| crystal | symmetry | system | method | density of states within about 0.2 eV of the Fermi level [states/eV per atom] |
|---|---|---|---|---|
| Ti$_{2}$NbSn | Cmcm, No. 63 | (010) facet, 9.6 Å thick film | DFT (LDA) | 1.268 |